rhombohedral Pd12Cu6Ga (R-3) | r2SCAN | volume 13.9 Å³/atom
orthorhombic Ca2ScO3 (Immm) | r²SCAN+rVV10 | volume 12.5 Å³/atom
FeSnSbO6 (P-31c) | HSE06 | volume 11.3 Å³/atom
Ca3In2O6 (Pmc21) | r2SCAN | volume 13.3 Å³/atom
orthorhombic Sc6MnRu5 (Immm) | r2SCAN | volume 16.7 Å³/atom
trigonal Ca3La2Ag3ScF18 (P3) | PBE0 | volume 13.4 Å³/atom
rhombohedral ScCr(BO3)2 (R-3) | r²SCAN+U | volume 9.3 Å³/atom
monoclinic Ca3MgV12O32 (C2/m) | HSE06 | volume 13.0 Å³/atom